Computed values

## TlPu2F7 (space group Cmmm)
DFT-r2SCAN results
CBM effective mass: 18.00 mₑ

## AtO5V (space group Cc)
r²SCAN+rVV10 results
CBM effective mass: 0.77 mₑ

## Cl7K3Ti (space group Cm)
r²SCAN+rVV10 results
CBM effective mass: 11.00 mₑ

## BaLaLiS3 (space group Pnma)
DFT-r2SCAN results
CBM effective mass: 0.81 mₑ